| Formula | Space group | Method | Result |
|---|---|---|---|
| Y3Au2Zn3 | Cmcm | r²SCAN | average QTAIM charge of Y 1.67 e; average QTAIM charge of Au -1.62 e; average QTAIM charge of Zn -0.59 e |
| orthorhombic Ru₆ZnGa₅ | Cmmm | r²SCAN | average QTAIM charge of Ru -0.51 e; average QTAIM charge of Zn 0.40 e; average QTAIM charge of Ga 0.54 e |
| monoclinic Ba₄LaTi₅O₁₅ | C2/m | r2SCAN+U | average QTAIM charge of Ba 1.56 e; average QTAIM charge of La 2.18 e; average QTAIM charge of Ti 2.31 e; average QTAIM charge of O -1.33 e |
| tetragonal ordered Sr₀.₈Ca₀.₂O | I4/m | r²SCAN | average QTAIM charge of Sr 1.53 e; average QTAIM charge of Ca 1.54 e; average QTAIM charge of O -1.53 e |
| PtCuZnGa | F-43m | r²SCAN | average QTAIM charge of Pt -1.19 e; average QTAIM charge of Cu 0.10 e; average QTAIM charge of Zn 0.51 e; average QTAIM charge of Ga 0.58 e |
| monoclinic ordered Sr₀.₅Ca₀.₅SnBr₄ | P2/m | r2SCAN+rVV10 | average QTAIM charge of Sr 1.59 e; average QTAIM charge of Ca 1.57 e; average QTAIM charge of Sn 1.24 e; average QTAIM charge of Br -0.70 e |
| tetragonal CaAu₂InGa | P4/nmm | r²SCAN | average QTAIM charge of Ca 1.46 e; average QTAIM charge of Au -1.08 e; average QTAIM charge of In 0.35 e; average QTAIM charge of Ga 0.36 e |
| GdZn12 | I4/mmm | r²SCAN | average QTAIM charge of Gd 1.46 e; average QTAIM charge of Zn -0.12 e |